Simulation summary

Calculations on a Pd interstitial defect in cubic Zn7MgSe8 (No. 216) (ordered alloy) with r2SCAN with HSE06 band edges (remark: a lower state may be missing; less sure for a partly filled d or f shell; a charge may not be stable; the host's gap may be too narrow) yield a transition level ε(+2/+1) measured from the VBM of 0.17 eV and a transition level ε(+2/+1) measured down from the CBM of 2.32 eV. With harmonic transition-state theory on r2SCAN+rVV10//rev-vdW-DF2, we obtain for N2H4* → NH2NH* + H* on Ru(0001) precovered with 1.3 hfac nm⁻² (1.59 nm² cell, hfac: hexafluoroacetylacetonate) (remark: the same calculation in rev-vdW-DF2 missed its lab check on clean surfaces' barriers) a log10 of the forward rate constant in s⁻¹ at 200 °C of 2.3, a log10 of the forward rate constant in s⁻¹ at 300 °C of 4.3, a log10 of the forward rate constant in s⁻¹ at 400 °C of 5.7 and a log10 of the site-normalized backward rate constant in s⁻¹ at unit coverages, 300 °C of -1.0. Calculations on a Cl atom (bonded to 3 Mo of the surface; one of 2 alike) of reacted TaCl5 (split into Cl3Ta (on Mo) and 2 × Cl (on Mo)) on bare Mo(110) surface (areal coverage of 0.89 per square nanometer) with RPBE ΔSCF on r2SCAN+rVV10 geometries (remark: not checked against measurements; other products may be lower) yield a ΔE_B(Cl 2p3/2) + Φ(adsorbate-free surface), relative to the average over 5 Cl bonded to Ta in gaseous TaCl5 of -1.95 eV. Calculations on a bilayer of PtSSe (S-Pt-Se from the bottom) on PtS2 in AbC AbC stacking (sites lettered from the bottom, anions in capitals, strained to a common lattice) with optB86b-vdW (remark: not checked against measurements; sensitive to the choice of valence shells) yield an interlayer separation measured between the facing planes of atoms of 2.447 Å. With HSE06 hybrid DFT, we obtain for a threefold-coordinated Si with a dangling bond and three Si neighbours near the interface of SiO2 with Si0.75Ge0.25(001) pseudomorphically strained to Si (0.8 Å into the Si0.75Ge0.25 from interface 2, total charge +1, reaction: Si-F → bare Si + F in a nearby bond) (remark: one path at one site in one model; the products have a lower arrangement; not checked against measurements) an activation energy for the reverse reaction, E_a,r of 0.91 eV. With r2SCAN on r2SCAN+rVV10 geometries, we obtain for an O atom (in CO; bonded to C; O-C 1.15 Å) of reacted Cr(CO)6 (split into C4CrO4 (on Rh) and 2 × CO (on Rh)) on bare Rh(111) (coverage 1.01 per nm²) (remark: other products may be lower) a Bader atomic charge q(O) in the electronic ground state of -1.12 e, a Q_Bader of O (final state, incl. core-hole charge) of -0.70 e and a Bader electrons gained by the adsorbate upon core-hole creation (overestimates the charge transfer) of 1.00. With r2SCAN meta-GGA, we obtain for a Ti–O defect pair (Ti_Zr–O_i) in baddeleyite (ZrO2) (defect charge of -2) (remark: such values missed their lab check) an initial-state chemical shift of the oxygen 1s binding energy for one atom 4.4 Å from the centre of the defect, referenced to the perfect lattice of -0.47 eV. Calculations on Sr-substituted rocksalt CaO (4 Sr_Ca per 16-f.u. cell) (one quasi-random cell, stress-free, space group Fmm2, pseudocubic axes a ≤ b ≤ c) with PBEsol on r2SCAN+rVV10 geometries (remark: not checked against measurements) yield an avg. O Born effective charge (BEC, aa component) of -2.39 e, a mean Born effective charge Z*_bb of O of -2.39 e and a mean O Born charge Z* parallel to the c axis of -2.38 e. Calculations on the splitting of Ge(OH)3-OSiH3 (model cluster for the oxide of SiGe) at its Ge–O bond with OH⁻ as the etchant in aqueous medium (6 additional explicit water molecules, 1 M etchant, associative mechanism) with LC-ωPBE-D3(BJ)/SMD//B3LYP-D4 (remark: this method missed its lab check; the change with temperature is unreliable) yield a log10 k (Eyring, per bond, k in s⁻¹, 80 °C, 1 M etchant) of 8.0. Calculations on a near-interface V_O–H defect in the o-Hf0.5Zr0.5O2(100)/a-SiO2 stack (5.7 Å from interface 1 on the amorphous SiO2 side) with HISS (remark: one site in one model; not checked against measurements) yield a detachment energy of hydrogen as a free atom, with the charge state staying at 0 of 1.88 eV and a binding energy (positive if bound) relative to a free H atom (Fermi level at the CBM of orthorhombic Hf0.5Zr0.5O2) of 2.28 eV. With binary-encounter-Bethe (BEB) theory on G0W0 levels//ωB97X-D3(BJ), we obtain for gaseous WH3 (name: tungsten trihydride) (remark: not checked against measurements) a Maxwellian electron-impact ionization rate coefficient at T_e = 2 eV of 4.9e-16 m³/s, a Maxwellian electron-impact ionization rate coefficient at T_e = 3 eV of 3.3e-15 m³/s, a Maxwellian electron-impact ionization rate coefficient at T_e = 5 eV of 1.7e-14 m³/s and a Maxwellian electron-impact ionization rate coefficient at T_e = 10 eV of 7.3e-14 m³/s. With ωB97M-V/SMD//B3LYP-D4, we obtain for the aqueous Si-Si bond oxidation reaction SiH2(SiH3)-SiH3 + H2O2 (cluster model of silicon) (alternative path (not the lowest found) via multi-step oxidation, 4 extra explicit waters, 1 M etchant) (remark: this method missed its lab check; a structure keeps a stray imaginary mode) an overall free-energy barrier ΔG‡ (25 °C, largest climb from the reactants or any earlier minimum) of 128.9 kJ mol⁻¹. Calculations on the La–vacancy pair moving on the Y sublattice in C-type Y2O3 (path: the lowest for long-range travel, charge -3) with HSE06 hybrid DFT (remark: not checked against measurements) yield an activation barrier for hopping of 2.84 eV. With r2SCAN meta-GGA, we obtain for vacancy-mediated migration of Nb in orthorhombic TiSi2 (No. 63) (Ti-site substitution plus Ti vacancy, a < c < b cell convention) (remark: not checked against measurements) an impurity–vacancy binding energy (positive if attractive) of 0.15 eV. Calculations on an O atom (bonded to 3 In and 1 Zn; 2.79 Å from the defect) at an O vacancy with one H 2.7 Å away (charge -1; as H on metal; the missing O was bonded to 3 In and 1 Zn; the metals nearest to the vacant site are In at 1.5 Å, In at 2.1 Å, Zn at 2.2 Å, In at 2.4 Å and In at 3.7 Å) in amorphous In-Zn oxide (In:Zn = 2:1) with r2SCAN meta-GGA (remark: such values missed their lab check; a learned potential made the glass; it may ionize in a larger cell; metals trap two of the electrons, and in HSE06 such forms are almost never as stable as charge +1) yield a ¹⁷O quadrupole coupling C_Q (eQV_zz/h) of -2.12 MHz and a quadrupolar asymmetry of 0.75. With optB88-vdW//rev-vdW-DF2, we obtain for the reaction MoI4(g) + N2H4(g) → MoN(s) + 1/2 H2(g) + 2 I2(g) + NH3(g) (remark: this method missed its lab check, putting depositions too far uphill) an electronic energy of reaction of -1.08 eV, a reaction free energy at 200 °C with each gas at 1 bar of -1.96 eV, a reaction free energy at 300 °C with each gas at 1 bar of -2.10 eV and a reaction free energy at 400 °C with each gas at 1 bar of -2.24 eV. With r2SCAN meta-GGA, we obtain for substitutional Ni on the Ga site in 3C-GaP (most favourable atomic arrangement for each defect charge) (remark: not checked against measurements) a lowest principal value of the defect elastic dipole, q = -2, Fermi energy at the valence-band maximum (expansion positive) of -7.5 eV, a middle eigenvalue of the elastic dipole tensor, charge state -2, E_F at the valence band maximum (positive for lattice expansion) of -2.7 eV and a largest elastic dipole eigenvalue at charge -2, Fermi energy at the valence-band maximum (positive if the lattice expands) of -2.7 eV. Calculations on a short-circuited Mo(110)/wurtzite Al0.67Sc0.33N(0001)/Mo(110) capacitor (8 cation planes thick, ordered alloy with zigzag chains of the rarer cation, bcc Mo strained to fit the film, abrupt single-domain model, with Ta in place of the metal of the electrode's first plane at its top interface, polarized toward the top interface, planes counted from the interface that the polarization points away from) with r2SCAN+rVV10 (remark: not checked against measurements) yield an average cation charge from Bader analysis in cation layer 7 of 2.22 e and an average cation charge from Bader analysis in cation layer 8 of 1.97 e. Calculations on Co migration along the coincidence-lattice interface of Cu(111) with Si-terminated 3C-SiC(111) (13:9 coincidence cell, rotation angle 13.9°, SiC strained by -1.4% and -1.4%) with r2SCAN meta-GGA (remark: this method missed its lab check; an idealized interface) yield a substitutional Co energy relative to the most stable Co site there of 0.00 eV, a ΔE(Co_Cu–V_Cu) vs. the lowest-energy Co configuration there of 0.97 eV and a ΔE_int for Co (interstitial or interstitialcy, relative to the most stable Co state there) of 1.73 eV. Calculations on gaseous MnO (name: manganese monoxide) with G0W0@ωB97X-D3(BJ)//ωB97X-D3(BJ) (remark: not checked against measurements) yield a negative of the energy of occupied level 7 relative to vacuum, counted from the highest, degenerate levels grouped of 13.0 eV and a negative of the energy of occupied level 8 relative to vacuum, counted from the highest, degenerate levels grouped of 26.2 eV. Calculations on an O atom (bonded to 1 H at 0.98 Å, 1 Ga at 1.85 Å and 1 Zn at 2.00 Å; bonded to the added H; 1.6 Å into the amorphous InGa3Zn2O8 from the interface) at a Ga vacancy with added H (charge 0; 1.5 Å into the amorphous InGa3Zn2O8 from the interface) in a stack of amorphous Al2O3 on an amorphous InGa3Zn2O8 substrate with PBEsol ΔSCF on HSE06 geometries (remark: atoms' shifts narrowly missed their lab check; one small model of the interface; includes a wider rearrangement of the stack; atoms move off their sites) yield an O 1s core-electron binding energy shift (ΔCEBE), zeroed at the interior average of the amorphous InGa3Zn2O8 film without the defect of 1.65 eV, an O 1s ΔBE (initial-state part, ref. mean BE inside a-InGa3Zn2O8 without the defect) of 0.87 eV and a final-state relaxation component of the oxygen 1s photoemission shift from the average line inside the amorphous InGa3Zn2O8 before the defect is introduced of 0.78 eV. Calculations on an In atom (in C2H6In; bonded to 2 C, and to Si of the surface) of the adsorbed product of the step Si-H* + InMe3 → Si-InMe2* + CH4 on (100)-oriented Si0.5Ge0.5 in the 2×1 dimer reconstruction with one chemisorbed H at every dimer atom (areal coverage of 0.82 per square nanometer) with r2SCAN on r2SCAN+rVV10 geometries (remark: one random arrangement of the alloy; the product may have lower forms) yield a Bader atomic charge q(In) in the electronic ground state of 0.97 e, a Q_Bader of In (final state, incl. core-hole charge) of 1.14 e and a Bader electrons gained by the adsorbate upon core-hole creation (overestimates the charge transfer) of 0.55. With rev-vdW-DF2, we obtain for the reaction cyclo[C(CH2CH2)CHCHCHCH]* → cyclo[C(CHCH2)CHCHCHCH]* + H* on Al/Ru-terminated RuAl(110) (remark: not checked against measurements) a ΔE_rxn (species adsorbed separately) of -0.67 eV. With HISS, we obtain for a Si–vacancy defect pair (Si_C–V_C) in cubic C (No. 227) (net magnetization 1 μB (q = +1), 2 μB (q = 0)) (remark: such values missed their lab check) an emission linewidth at 0 K for electron capture by the +1 charge state of 0.27 eV.